First-principles data

formula & symmetry & functional & remark & E_f [eV per atom] \\
\hline
trigonal NbHfSe3Te & P3m1, trigonal & DFT-r2SCAN & doubtful: it includes the strain energy of another functional's geometry & -1.05 \\
tetragonal VGeP & I4mm, tetragonal & DFT-HSE06 & - & -0.38 \\
orthorhombic CoTa & Cmcm, orthorhombic & r2SCAN+rVV10 & - & -0.15 \\
tetragonal AuCs2H5 & I4mm, tetragonal & DFT-PBEsol & - & -0.21 \\